Simulation summary

| compound | system | functional | remark | dissociation energy at 0 K [eV] |
|---|---|---|---|---|
| the gas-phase dissociation Ta(SiMe3)F4⁻ → TaF4 + SiMe3⁻ | - | ωB97M-V//ωB97X-D3(BJ) | not checked against measurements | 2.90 |
| gas-phase dissociation Y(EtCp)⁺ (rearranged) → Y⁺ + EtCp | - | ωB97M-V//ωB97X-D3(BJ) | not checked against measurements; a ground state's spin is unsure; spin-contaminated | 4.87 |
| removal of one neutral NH$_{2}$ fragment from the free MoF$_{2}$(NH$_{2}$)⁻ ion to leave MoF$_{2}$⁻ | - | ωB97M-V//ωB97X-D3(BJ) | not checked against measurements; a ground state's spin is unsure | 3.23 |
| gas-phase fragmentation of precursor ion [Mo(O)H$_{2}$]⁺ to rearranged product ion [MoH$_{2}$]⁺ by neutral loss of O | - | ωB97M-V//ωB97X-D3(BJ) | not checked against measurements | 5.01 |
| the gas-phase dissociation HfCl2(NMe2)⁺ → HfCl2⁺ + NMe2 | - | ωB97M-V//ωB97X-D3(BJ) | not checked against measurements | 4.80 |
| the gas-phase dissociation 2-C4F6⁻ → CF3CCCF2 + F⁻ | parent molecule: hexafluoro-2-butyne | ωB97M-V//ωB97X-D3(BJ) | not checked against measurements | 2.48 |
| the gas-phase dissociation Pt(C2H4)(CO)3⁺ → Pt(C2H4)(CO)2⁺ + CO | - | ωB97M-V//ωB97X-D3(BJ) | not checked against measurements | 0.72 |
| Cl⁻ formation from gas-phase InCl$_{3}$(NH$_{3}$)⁻ by neutral loss of InCl$_{2}$(NH$_{3}$) | - | ωB97M-V//ωB97X-D3(BJ) | not checked against measurements | 1.93 |
| dissociation of IrCl₃(OH)⁻ into IrCl₂(OH) and Cl⁻ in the gas phase | - | ωB97M-V//ωB97X-D3(BJ) | not checked against measurements; a ground state's spin is unsure | 3.13 |
| gas-phase dissociation ZrF4(CO)⁺ (in loosely held pieces) → ZrF4⁺ + CO | - | ωB97M-V//ωB97X-D3(BJ) | not checked against measurements; DFT may falsely share the charge between the ion's pieces | 1.83 |
| the gas-phase dissociation HfI(NMe2)2⁻ → HfI(NMe2)⁻ + NMe2 | - | ωB97M-V//ωB97X-D3(BJ) | not checked against measurements | 3.66 |
| gas-phase dissociation Mo(iPrCp)2H2⁻ → Mo(iPrCp)2H + H⁻ | - | ωB97M-V//ωB97X-D3(BJ) | not checked against measurements; the ion is at best metastable | 1.60 |